First-principles data

| formula | symmetry | system | theory | remark | surface energy [J/m²] |
|---|---|---|---|---|---|
| CaMg2Sb2(20-21) surface | P-3m1, trigonal | - | r²SCAN | - | 0.62 |
| NiCdIn4(102) surface | I4/mcm, tetragonal | NSP calculation | r²SCAN | - | 0.59 |
| Ca2MnPd7P3(100) surface | I-4m2, tetragonal | - | r²SCAN | - | 1.29 |
| Sr(NO3)2 | Pa-3 | (100) surface | r²SCAN | - | 0.28 |
| BaNi2Cd(001) surface | Pmma, orthorhombic | - | r²SCAN | - | 0.33 |
| BaTi2O5(001) surface | C2, monoclinic | different surface termination | r²SCAN | may be polar | 1.52 |
| BaPb3O4(10-10) surface | P-62c, hexagonal | - | r²SCAN | - | 0.38 |
| ScFe2BC | Cmcm | (111) surface | r²SCAN | - | 2.44 |
| Pd4AlSi(210) surface | Pnma, orthorhombic | - | r²SCAN | - | 1.51 |
| Tl6SnBr8(02-21) surface | R-3, rhombohedral | - | r2SCAN+rVV10 | - | 0.23 |
| CsNbN2(110) surface | Fd-3m, cubic | - | r²SCAN | - | 1.30 |
| Nd6OsTe2(21-30) surface | P-62m, hexagonal | - | r²SCAN | - | 0.72 |